{"formula": "the Σ3 (110)/(114)[1-10] asymmetric tilt grain boundary in fcc Cu", "xc": "LAK + Landauer transport", "remark": "the same calculation in r2SCAN missed its lab check", "AR [fΩ m²]": 0.100, "⟨R⟩ for electrons impinging from the (110) grain [%]": 11.9, "⟨R⟩ for electrons impinging from the (114) grain [%]": 8.76, "specific Landauer conductance (per unit area) [×10¹⁵ S/m²]": 1.031}